DFT results

r²SCAN+D3(BJ) predicts that Zn<sub>2</sub>PH [P-6m2, #187] (at the lattice parameters of Zn<sub>2</sub>PF) has a DOS near E<sub>F</sub> (about ±0.2 eV) of 0.025 states/eV per atom.
PBE gives RuCoSi4 [R-3m] (at 3 GPa) a DOS near E<sub>F</sub> (about ±0.2 eV) of 0.336 states/eV per atom.
PBEsol gives KPbAs [P42/mmc] a DOS near E<sub>F</sub> (about ±0.2 eV) of 0.580 states/eV per atom.
r²SCAN gives Zr<sub>2</sub>CN [R-3m, #166] ((0001) in-plane biaxial strain of -0.75%) a DOS near E<sub>F</sub> (about ±0.2 eV) of 0.237 states/eV per atom and a ⟨v<sub>F</sub>⟩ of 8.636 10⁵ m/s.
vdW-DF-cx gives Zr<sub>2</sub>HfSe<sub>6</sub> [I4/mmm, #139] (under an applied pressure of 6 GPa) a DOS near E<sub>F</sub> (about ±0.2 eV) of 0.487 states/eV per atom.
LDA gives HfTiC [R3m, #160] a DOS near E<sub>F</sub> (about ±0.2 eV) of 0.604 states/eV per atom and a ⟨v<sub>F</sub>⟩ of 3.138 10⁵ m/s.
PBEsol predicts that EuPd<sub>2</sub>Sn<sub>2</sub> [P4/nmm, #129] (remark: doubtful) has a DOS near E<sub>F</sub> (about ±0.2 eV) of 1.024 states/eV per atom and a spin polarization around the Fermi energy of 55.59 %.
PBEsol+U predicts that Sr<sub>2</sub>MoNbO<sub>6</sub> [P4/mmm, #123] (at the lattice parameters of Sr<sub>2</sub>MoVO<sub>6</sub>) has a DOS near E<sub>F</sub> (about ±0.2 eV) of 0.205 states/eV per atom.
RPBE predicts that VMoN2 [P-6m2] has a DOS near E<sub>F</sub> (about ±0.2 eV) of 0.628 states/eV per atom.
PBE predicts that rock-salt LaS (under an applied pressure of 4.5 GPa) has a DOS near E<sub>F</sub> (about ±0.2 eV) of 0.450 states/eV per atom and a ⟨v<sub>F</sub>⟩ of 8.789 10⁵ m/s.
LAK gives Ti<sub>5</sub>C<sub>2</sub>N<sub>3</sub> [C2/m, #12] a DOS near E<sub>F</sub> (about ±0.2 eV) of 0.330 states/eV per atom.
PBE gives Hf<sub>3</sub>NbN<sub>4</sub> [Cmmm, #65] a DOS near E<sub>F</sub> (about ±0.2 eV) of 0.359 states/eV per atom.
PBE predicts that Ta<sub>2</sub>CrN<sub>3</sub> [P-6m2, #187] (under an applied pressure of 4 GPa) has a DOS near E<sub>F</sub> (about ±0.2 eV) of 0.458 states/eV per atom.
PBEsol predicts that B2 RuAl [Pm-3m, #221] (-1.2% uniaxial deformation along [110]) has a DOS near E<sub>F</sub> (about ±0.2 eV) of 0.766 states/eV per atom, a ⟨v<sub>F</sub>⟩ of 5.745 10⁵ m/s, a ΔE vs. the undeformed cell of 1.856 meV atom⁻¹ and a uniaxial stress (tension positive) of -3.741 GPa.
PBE gives YPd2Si2 [I4/mmm] a DOS near E<sub>F</sub> (about ±0.2 eV) of 0.481 states/eV per atom.
PBE gives HfWO5 [Amm2] (remark: doubtful) a DOS near E<sub>F</sub> (about ±0.2 eV) of 0.077 states/eV per atom.
LDA predicts that NaS [P6<sub>3</sub>/mmc, #194] has a DOS near E<sub>F</sub> (about ±0.2 eV) of 1.795 states/eV per atom, a ⟨v<sub>F</sub>⟩ of 1.407 10⁵ m/s and a total energy with respect to the P-62m structure of 647.1 meV atom⁻¹.
PBEsol predicts that γ′-TaCo<sub>3</sub> (under an applied pressure of 3 GPa) has a DOS near E<sub>F</sub> (about ±0.2 eV) of 0.970 states/eV per atom, a ⟨v<sub>F</sub>⟩ of 2.563 10⁵ m/s, an unscreened plasma energy averaged over polarisation directions of 4.489 eV and a ⟨ρλ⟩ (orientational average) of 9.233 10⁻¹⁶ Ω m².
LDA gives SrAu<sub>5</sub> [P6/mmm, #191] (uniaxial [0001] strain of +1.5%, laterally clamped) a DOS near E<sub>F</sub> (about ±0.2 eV) of 0.296 states/eV per atom, a ΔE vs. the undeformed cell of 3.040 meV atom⁻¹ and a uniaxial stress (tension positive) of 3.349 GPa.
PBE gives PdAuAgBi [R-3m, #166] a DOS near E<sub>F</sub> (about ±0.2 eV) of 0.316 states/eV per atom.
revPBE predicts that InCuO [Cmme, #67] (under an applied pressure of 15 GPa) has a DOS near E<sub>F</sub> (about ±0.2 eV) of 0.239 states/eV per atom.
PBEsol gives SnGeSi [P-3m1, #164] (uniaxial [11-20] strain of -2.25%, laterally clamped) a DOS near E<sub>F</sub> (about ±0.2 eV) of 0.069 states/eV per atom.
PBE predicts that La<sub>2</sub>MoN<sub>2</sub>O<sub>2</sub> [P-6m2, #187] has a DOS near E<sub>F</sub> (about ±0.2 eV) of 0.219 states/eV per atom and a largest atomic spin magnetic moment of 0.625 μ_B.
r²SCAN+D3(BJ) gives NbReS<sub>2</sub>Se<sub>2</sub> [P-6m2, #187] ((0001) in-plane biaxial strain of +3%) a DOS near E<sub>F</sub> (about ±0.2 eV) of 0.675 states/eV per atom, a ΔE vs. the undeformed cell of 26.17 meV atom⁻¹ and an average in-plane stress (σ<sub>xx</sub> + σ<sub>yy</sub>)/2 (tensile > 0) of 6.827 GPa.
PBE gives CrVMoN<sub>3</sub> [P3m1, #156] (under an applied pressure of 4.5 GPa) (remark: doubtful) a DOS near E<sub>F</sub> (about ±0.2 eV) of 0.553 states/eV per atom, a spin polarization around the Fermi energy of -30.38 % and a largest atomic spin magnetic moment of 2.236 μ_B.
PBE+D3 predicts that ordered In<sub>0.2</sub>Ga<sub>0.8</sub>As<sub>0.4</sub>Sb<sub>0.6</sub> [R3m, #160] (remark: doubtful) has a DOS near E<sub>F</sub> (about ±0.2 eV) of 0.025 states/eV per atom.
PBEsol gives Hf<sub>2</sub>Nb [P-3m1, #164] (under an applied pressure of 1 GPa) a DOS near E<sub>F</sub> (about ±0.2 eV) of 0.972 states/eV per atom.
r²SCAN+rVV10 predicts that CsAsTe<sub>2</sub> [P4/mbm, #127] has a DOS near E<sub>F</sub> (about ±0.2 eV) of 0.654 states/eV per atom.
LDA gives MoReSe<sub>4</sub> [P-6m2, #187] a DOS near E<sub>F</sub> (about ±0.2 eV) of 0.526 states/eV per atom.
PBEsol gives CoAgSi<sub>2</sub> [Pmn2<sub>1</sub>, #31] (under an applied pressure of 1.5 GPa) a DOS near E<sub>F</sub> (about ±0.2 eV) of 0.395 states/eV per atom.
AM05 predicts that Sr<sub>2</sub>TiNbO<sub>6</sub> [I4/m, #87] ((001) in-plane biaxial strain of +3%) has a DOS near E<sub>F</sub> (about ±0.2 eV) of 0.217 states/eV per atom, a ΔE vs. the undeformed cell of 23.58 meV atom⁻¹ and an average in-plane stress (σ<sub>xx</sub> + σ<sub>yy</sub>)/2 (tensile > 0) of 9.778 GPa.
optB88-vdW predicts that C<sub>2</sub>Si<sub>3</sub> [Cm, #8] has a DOS near E<sub>F</sub> (about ±0.2 eV) of 0.119 states/eV per atom.